DFT results

When the point defect Pb(Ti) in zirconium titanium nitride ZrTiN₂ in R-3m (substitution level 1/7) is calculated with PET-MAD-S 1.6 (machine-learned potential), the ΔE_sub is 7.35 eV.
When the point defect Pb(Na) in NaMgBO₃ in C2/c (substitution level 1/6) is calculated with LAK (remark: doubtful: it includes the strain energy of another functional's geometry), the ΔE_sub is 4.29 eV.
When the point defect In(Mg) in C15b Laves phase CaMgNi₄ (substitution level 1/4) is calculated with MACE-MPA-0 (machine-learned potential), the ΔE_sub is -0.06 eV.
When the point defect Cl(S) (site 4 of 4) in molybdenum rhenium sulfide Mo₃ReS₈ in Pmm2 (substitution level 1/16) is calculated with PBE+D3(BJ), the ΔE_sub is 1.14 eV.
When the point defect Bi(Sn) in SnSiO₄ in Cmmm (substitution level 1/4) is calculated with r²SCAN, the ΔE_sub is 3.98 eV.
We ran DFT-LDA on substitutional vanadium on the Nb site in titanium niobium nitride Ti₂NbN₃ in I4/mmm (substitution level 1/5) (remark: doubtful: it includes the strain energy of another functional's geometry) and found that its ΔE_sub is -0.08 eV.
We ran GGA-PBEsol on Ag substituting for Ca (4-fold site) in Ca2Sn in Pnma (1 in 16) (remark: doubtful: it includes the strain energy of another functional's geometry) and found that its ΔE_sub is 0.90 eV.
We ran r²SCAN on Sb substituting for Ge (site 1 of 2) in Si8C5Ge3 in P-4 (1 in 6) (remark: doubtful: it includes the strain energy of another functional's geometry) and found that its ΔE_sub is 1.83 eV.